Calculated properties

formula, space group, method, calculated lowest direct bandgap [eV], calculated band gap in the presence of spin-orbit coupling [eV]
Na8Si7O18, R-3m, HSE06, 6.65, 6.50